* IrNi5 in C2/m, No. 12, under uniaxial strain of +1.6% in the [001] direction, other dimensions fixed: DFT-PBEsol net magnetic moment μ 0.5 μ_B/atom
* CoPt7Si2 in I4/mmm, No. 139: DFT-PBEsol net magnetic moment μ 0.3 μ_B/atom
* SrAlGeH in P3m1, No. 156, under biaxial strain of -1% in the (10-10) plane: DFT-PBEsol conduction-band effective mass 0.22 m_e
* Sc3Ru2Ga in P4/mmm, No. 123, under biaxial strain of +2% in the (001) plane: DFT-r2SCAN average DOS within approximately ±0.2 eV of the Fermi level 0.457 states/eV per atom, ΔE vs. the undeformed cell 8.620 meV per atom, average of the two in-plane principal stresses (tension taken as positive) 3.904 GPa
* Zr2CoNi in Amm2, -3% uniaxial strain along [001], other dimensions held: DFT-PBEsol average DOS within approximately ±0.2 eV of the Fermi level 0.787 states/eV per atom, mean magnitude of the group velocity on the Fermi surface 3.236 10⁵ m/s, ΔE vs. the undeformed cell 9.427 meV per atom, uniaxial tensile stress (negative in compression) -6.566 GPa
* Ge4Te3Se in Pm-3m, No. 221: DFT-PBEsol polycrystalline shear modulus in the Voigt-Reuss-Hill approximation 46.23 GPa, VRH Young's modulus 109.1 GPa, elastic stiffness constant C11 175.5 GPa, elastic stiffness constant C12 -2.51 GPa, elastic stiffness constant C44 28.87 GPa, Poisson's ratio (Hill) 0.180
* Ba2CuO3 in Immm, +2.4% uniaxial strain along [010], other dimensions held: PBEsol+DMFT largest persistent d-electron local moment in the paramagnet 0.046 μ_B, largest instantaneous d-shell magnetic moment 0.668 μ_B, ratio of the quasiparticle effective mass to the band mass 1.150
* WAlO4 in Cm, No. 8: SCAN average DOS within approximately ±0.4 eV of the Fermi level 0.179 states/eV per atom
* CaMgPH in R-3m, No. 166, under biaxial strain of -1% in the (0001) plane: TPSS conduction-band effective mass 0.52 m_e
* BP in P63/mmc, No. 194, +1.5% (0001) biaxial strain, out-of-plane dimension fixed: DFT (LDA) hole effective mass (harmonic mean over directions) 0.335 m_e
* ZrSnPtSe6 in P3m1, No. 156: rVV10 bulk modulus 40 GPa
* SrI2 in R-3m, No. 166: PET-OMat-S+D3(BJ) (machine-learned potential) bulk modulus 12 GPa
* SnGeS2Se2 in Cm, No. 8, under biaxial strain of -1% in the (100) plane: PET-MAD-S 1.6+D3(BJ) (machine-learned potential) cell volume per atom 22 A^3/atom
* H-type La2Si2O7 in P-1, No. 2, under uniaxial strain of +1.6% in the [010] direction, other dimensions fixed: DFT-r2SCAN ΔE vs. the undeformed cell 1.785 meV per atom, uniaxial tensile stress (negative in compression) 2.647 GPa
* Ge5Si10C in P3m1, No. 156, under biaxial strain of -1% in the (0001) plane: DFT-r2SCAN cell volume per atom 19 A^3/atom
* Hf3ZrBi2P2 in P3m1, No. 156: DFT-HSE06 cell volume per atom 21 A^3/atom
* Cd2Ge3O8 in C2/m, No. 12: OFR2 (remark: doubtful) hole effective mass (harmonic mean over directions) 1.885 m_e
* Sc3CoAl3Ge2 in P-62m, No. 189: PET-OMat-S (machine-learned potential) bulk modulus 100 GPa
* Zr4WC4 in I4/m, No. 87: DFT-HSE06 average DOS within approximately ±0.2 eV of the Fermi level 0.331 states/eV per atom, polycrystalline shear modulus in the Voigt-Reuss-Hill approximation 153.1 GPa, VRH Young's modulus 372.6 GPa, elastic stiffness constant C11 464.4 GPa, elastic stiffness constant C12 108.9 GPa, elastic stiffness constant C13 101.7 GPa
* ScPt3Ge in P4mm, No. 99: MACE-MPA-0 (machine-learned potential) E_f -0.8 eV per atom
* AuScO2 in R-3m, No. 166: DFT-PBEsol (remark: without LO-TO splitting) highest phonon wavenumber at q = 0 (without LO–TO splitting) 663 cm^-1
* MnNi5Al in P4/mmm, No. 123: PET-OMat-S (machine-learned potential) (remark: not the ground state) cell volume per atom 12 A^3/atom
* HfNb2N in P4/nmm, No. 129: DFT-HSE06 minimum optical phonon frequency ω_min at the Γ point (imaginary modes negative) 75.04 cm^-1
* PtNi2CuGa4 in P4mm, No. 99: DFT-r2SCAN bulk modulus 158 GPa